When monoclinic AlY<sub>3</sub>O<sub>6</sub> (P2<sub>1</sub>/c) is calculated with r2SCAN, the shear modulus is 80 GPa and the Young's modulus is 208 GPa.
We ran r2SCAN on hexagonal GaTi<sub>2</sub>O (P6<sub>3</sub>/mmc) and found that its bulk modulus is 165 GPa.